First-principles data

PBEsol on HSE06 geometries predicts that In on Ga's site next to Mn on Ga's site in wurtzite GaN (P63mc) (charge -1, spin 5/2, about Cs symmetry, nucleus: Ga with 4 N at 1.90 to 1.96 Å, 3.18 Å from the atom with the most spin, mean of 2 alike) has a ⁶⁹Ga quadrupole coupling constant of -12.1 MHz and a N↑ − N↓ in the atom's Voronoi cell of 0.015 electrons.